rev-vdW-DF2 run on c-C(CHCH2)CHCHCHCH/Mo(110) finished: nearest surface Mo distance from adsorbate C = 2.20 Å, longest C-C bond length in the adsorbate = 1.48 Å